Simulation summary

Compound, Space group, Case, Method, Remark, Result
tetragonal-phase (P4mm) BaTiO₃(001) with RuO₂-terminated SrRuO₃(001) top and bottom contacts shorted together, -, "single-domain BaO-terminated slab at -3% biaxial misfit strain, 17 cation layers thick, cubic perovskite SrRuO₃ constrained to the slab's in-plane lattice, abrupt contacts, polarization directed away from the contact where layer numbering starts", r2SCAN+rVV10, not checked against measurements, DOS(EF) of cation plane 13 2.5e-06 per eV per cation; DOS(EF) of cation plane 14 0.00061 per eV per cation; DOS(EF) of cation plane 15 0.00041 per eV per cation; DOS(EF) of cation plane 16 0.019 per eV per cation; DOS(EF) of cation plane 17 0.026 per eV per cation
BCl₂ on Rh(211), -, -, rev-vdW-DF2, "this method missed its lab check; some starts fell apart, so it may be short-lived", "energy of formation from HCl(g), BH₃(g) and H₂(g) -3.54 eV"
monoclinic InGaZnO₄, P2/m, "point defect Rh_Ga, Ga and Zn ordered in rows, charge +1, spin 1/2, about Cs symmetry, nucleus: Ga with 4 O at 1.88 to 1.91 Å, 3.15 Å from the atom with the most spin", PBEsol on HSE06 geometries, -, Voronoi spin population of the atom -0.001 electrons
CH₂C* → CHC* + H* on the Si/Ti-terminated C54-TiSi₂(131) surface (lattice parameters a < b < c), -, -, harmonic transition-state theory on rev-vdW-DF2, this method missed its lab check on barriers, "log10 of the forward rate coefficient in s⁻¹ at 200 °C 3.5; log10 of the forward rate coefficient in s⁻¹ at 300 °C 5.3; log10 of the forward rate coefficient in s⁻¹ at 400 °C 6.5; log10 of the reverse rate coefficient in s⁻¹ per surface site at 300 °C, for unit coverages of the reacting species 7.9"
non-crystalline In-Ga oxide of metal composition In:Ga = 1:5, -, "O atom (bonded to 3 Ga; 2.59 Å from the defect) at an O vacancy (charge 0; the missing O was bonded to 3 Ga; nearest metals Ga at 1.5 Å, Ga at 1.6 Å, Ga at 2.3 Å, In at 3.1 Å and Ga at 3.4 Å)", HSE06 on r2SCAN geometries, such values missed their lab check; a learned potential made the glass, NQCC C_Q for ¹⁷O 6.73 MHz
α-cristobalite SiO2(101) with 4.9 single silanols per nm², -, "band of the torsion of OH bonded to Si (one mode per cell) at the reacting site before the step O-Hf(C5H5)(NMe2)2* → O-HfH(C5H5)(NMe2)* + MeN=CH2 (earlier: HfCp(NMe2)3 binds at O-H and loses NMe2 as HNMe2), 1.6 nm² cell", rev-vdW-DF2, such values missed their lab check in r2SCAN+rVV10, harmonic wavenumber 1006 cm⁻¹
"polar orthorhombic (Pca2_1) HfO₂, Gd on 12.5% of cation sites, Si on 6.25% of cation sites, compensating O vacancies on 3.12% of O sites", -, "at zero stress, single quasirandom Hf₂₆Gd₄Si₂O₆₂ supercell without domain walls, tensor axes: 1 long axis, 3 along P (P = 0 in fluorite)", LDA, not checked against measurements; the polar phase is strongly distorted; functionals disagree widely, piezoelectric constant e33 -1.46 C m⁻²
Cl-passivated Ge(001)-(2×1), -, "reaction Si (second layer) + Ge (top layer) → Si (top layer) + Ge (second layer) (direct exchange between the top two layers; the two bonded atoms swap places directly, with no adatom or vacancy to help), in-plane supercell area 2.56 nm²", transition-state theory on HSE06-D3(BJ)//r2SCAN+rVV10, not checked against measurements, log10[k(300 °C)/s⁻¹] -9.9; log10[k(400 °C)/s⁻¹] -6.4; log10[k(500 °C)/s⁻¹] -3.8
H interstitial in amorphous Ga-Zn-O (Ga:Zn = 5:1), -, "N = 174 atoms, sample 8", HSE06 (relaxed in HSE06), a learned potential made the glass; not checked against measurements; the RPA puts such levels lower in energy, E_CBM − ε(+1/-1) for the lowest-energy site at each q (hydride only at q = -1) -0.23 eV; energy separation EC − ET for the +1/-1 transition between the lowest-energy sites of the two charge states -0.14 eV
gaseous AlCl2(dmp), -, name: dichloro(3-dimethylaminopropyl)aluminium, PBE0-D3(BJ)//ωB97X-D3(BJ), not checked against measurements; the ion is at best metastable; a dipole-bound anion wouldn't show in this basis, adiabatic electron affinity -0.45 eV
tetragonal TiAlN₂, I4₁/amd, "point defect Mn_Al, ordered alloy", PBEsol on r2SCAN geometries, not checked against measurements, "E_sol(Mn), μ_Mn = E_bulk(Mn), μ_Al = E_bulk(Al) 1.90 eV"
beta-Si₃N₄, P6₃/m, "Ti_Si–C_Si, charge state -2, C1 symmetry", r2SCAN, "the ground state's spin is unsure; the defect has a further local mode, which wasn't calculated; further local modes may be missing", length of the shortest C–N bond at the defect center 1.413 angstrom; total spin moment m_spin 0 μB